| Compound | Space group | System | Method | Remark | Result |
|---|---|---|---|---|---|
| In3Al2GaN6 | Cm | C substituting for N (site 4 of 4), 1 in 24 | DFT-r2SCAN | - | net spin moment of the cell 1 μB; largest spin moment on one atom 0.292 μB |
| In2GaN3 | No. 156 | neutral point defect V_In (site 3 of 4), simulation box of 36 atoms | rSCAN | doubtful | net spin moment of the cell 3 μB |
| PdF2-type MgF2 | - | point defect Cu_Mg, doped with 25% copper | DFT-PBEsol | - | net spin moment of the cell 1 μB; largest spin moment on one atom 0.730 μB |
| quartz-type BeF2 | No. 152 | point defect Ga_Be, 1 in every 9 substituted | DFT-PBE | - | net spin moment of the cell 1 μB; largest spin moment on one atom 0.165 μB |
| Mn2SeTe | Cm | neutral Se vacancy, 32-atom cell | DFT (LDA) | - | net spin moment of the cell 0.000 μB; largest spin moment on one atom 4.385 μB |
| ZnS | R3m | As substituting for S (site 1 of 3), 1 in 12 | DFT (LDA) | doubtful: the moment doesn't fit the electron count, so bands are partly filled on this k-mesh | net spin moment of the cell 0.556 μB; largest spin moment on one atom 0.113 μB |
| cubic SrTiO3 | No. 221 | neutral point defect Sr_Ti, simulation box of 40 atoms | DFT-PBEsol | doubtful | net spin moment of the cell 0.132 μB; largest spin moment on one atom 0.017 μB |
| In3P2As | P3m1 | Ge substituting for P (site 1 of 2), 25% Ge | SCAN | doubtful | net spin moment of the cell 0.159 μB; largest spin moment on one atom 0.029 μB |
| ScAlCTe | No. 160 | neutral point defect V_Al, simulation box of 28 atoms | DFT-PBE | doubtful: the moment doesn't fit the electron count, so bands are partly filled on this k-mesh | net spin moment of the cell 1.421 μB; largest spin moment on one atom 0.379 μB |
| orthorhombic KCNS | - | point defect O_N, 1 in every 8 substituted | DFT-PBEsol | - | net spin moment of the cell 1 μB; largest spin moment on one atom 0.139 μB |
| Ge5HfN8 | No. 82 | point defect In_Ge (site 2 of 2), 1 in every 10 substituted | DFT-PBE | doubtful | net spin moment of the cell 1 μB |
| Hf4ZrS10 | - | point defect As_S (site 3 of 3) in a sheet, doped with 10% arsenic | DFT-PBE | doubtful | net spin moment of the cell 0.199 μB; largest spin moment on one atom 0.095 μB |
| B6P | No. 166 | neutral point defect B_P, simulation box of 28 atoms | DFT-PBEsol | doubtful: the moment doesn't fit the electron count, so bands are partly filled on this k-mesh | net spin moment of the cell 0.997 μB; largest spin moment on one atom 0.059 μB |
| InPS4 | No. 5 | point defect As_S (site 1 of 2), 25% As doping, +0.75% biaxial strain in the (100) plane | DFT-r2SCAN | - | net spin moment of the cell 1 μB; largest spin moment on one atom 0.374 μB |
| β-Si3N4 | - | neutral point defect V_N (site 2 of 2), simulation box of 42 atoms | DFT (LDA) | doubtful: the moment doesn't fit the electron count, so bands are partly filled on this k-mesh | net spin moment of the cell 0.555 μB; largest spin moment on one atom 0.183 μB |
| In6AlPAs6 | No. 1 | neutral point defect P_i, simulation box of 28 atoms | DFT (LDA) | doubtful: the moment doesn't fit the electron count, so bands are partly filled on this k-mesh | net spin moment of the cell 0.878 μB; largest spin moment on one atom 0.513 μB |